When a gain peak (mostly the symmetric C-H stretch of CH3 bonded to Si) in the infrared difference spectrum (after less before, reacting groups only, field normal to the surface, 20 cm-1 line width) of the step O-H* + SiMe3(NMe2) → O-SiMe3* + HNMe2 on dimerized Si(100)-(2×1) slab with one Si–OH and one Si–H bond per dimer (all Si–OH on the same side of the row) (cell area 1.2 nm²) is calculated with r²SCAN+rVV10 (remark: not checked against measurements; this method's intensities are noisy on Si and Ge, and weak ones by twofold or more; the product may have lower forms), the IR intensity gained per cell (single-line equivalent at equal height) is 3.7 km/mol.